First-principles data

r2SCANh predicts that LiNb6O12 (space group P2_1/c) has a ΔE_f of -2.70 eV per atom.
r2SCAN+rVV10 predicts that RbLi11TaSb3S16 (space group P-1) has a B_0 of 27 GPa.
r2SCAN+rVV10 gives In2SiSe3 (space group P-1) a ρ_calc of 4.96 g/cm^3, a ΔE vs. competing phases of 149 meV atom⁻¹ and an E_coh of 3.47 eV per atom.
GGA-PBEsol gives Al12Zr35N25 (space group C2/m) a ΔE_f of -1.50 eV per atom.
LDA predicts that TiAl2Ge (space group I4/mmm) has a ΔE_f of -0.42 eV per atom.
r²SCAN predicts that alluaudite-type Na3In2(PO4)3 has a ρ_calc of 4.04 g/cm^3, a ΔE vs. competing phases of -20 meV atom⁻¹ and an E_coh of 4.97 eV per atom. When it is measured, the density is 4.048 g/cm³ (monoclinic, X-ray density).
r2SCAN+U gives CaFe3O(PO4)3 (space group P21/m) (remark: the magnetic order is undecided) a total magnetic moment per atom of 0.25 μ_B/atom.
r2SCAN+rVV10 predicts that CuNb3F18 (space group R-3) has a ρ_calc of 4.01 g/cm^3, a ΔE vs. competing phases of 14 meV atom⁻¹ and an E_coh of 4.88 eV per atom.
r2SCAN+rVV10 predicts that a (0001)-oriented Ba2Ir surface (space group P-3m1) has a WF of 2.11 eV.
r²SCAN gives a (10-14)-oriented Ca2PI surface (space group R-3m) an E_surf of 0.44 J m⁻².
r²SCAN predicts that Ba6Zr4O13 (space group P4/mmm) has a cell volume per atom of 17.2 Å³/atom.
r²SCAN gives BaCd4Al12TeSe8S12 (space group Fmm2) a total magnetic moment per atom of 0.00 μ_B/atom.
r²SCAN predicts that a (0001)-oriented HfTiC surface (space group P6_3/mmc) (slab: large) has a ΔE_Cl* (r2SCAN) of -3.40 eV, a r2SCAN E_ad(OH) of -3.23 eV and a r2SCAN adsorption energy of Cl relative to that of OH of -0.17 eV.
DD-RSH-CAM with spin-orbit coupling gives V2W8Mo2O35 (space group P1) a computed minimum direct energy gap less the fundamental gap with the dielectric-dependent range-separated hybrid DD-RSH-CAM of 0.00 eV.
r²SCAN predicts that KBa3ZnTa3N8 (space group P2_1/c) has a ΔE_f of -1.16 eV per atom.
GGA-PBEsol predicts that CaTiN2 (space group Pmc2_1) has a total magnetic moment per atom of 0.00 μ_B/atom.
r²SCAN gives Sc2Zr2C2NHF (space group R3m) a ρ_calc of 5.10 g/cm^3, an E_coh of 6.37 eV per atom and a density of states at the Fermi energy of 0.113 per eV per atom.
r²SCAN gives FeNi3Pd2 (space group C2/m) a ΔE_f of -0.01 eV per atom.
r2SCAN+rVV10 gives LiMg2(OH)2F3 (space group P3m1) a ρ_calc of 2.45 g/cm^3, a ΔE vs. competing phases of 103 meV atom⁻¹ and an E_coh of 4.49 eV per atom.
r²SCAN predicts that B2AsP (space group Pna2_1) has a ΔE_f of -0.28 eV per atom.
r2SCAN+rVV10 predicts that Sr4Hf3Si(BO3)8 (space group P-1) has a B_0 of 121 GPa.
r2SCAN+rVV10 gives CaSc2Se4 (space group R-3m) a cell volume per atom of 24.6 Å³/atom.
r²SCAN gives CaPd2As2 (space group I4/mmm) a cell volume per atom of 18.9 Å³/atom.
r²SCAN predicts that a (101)-oriented K3RhHfSb3F24 surface (space group Pmm2) has an E_surf of 0.19 J m⁻².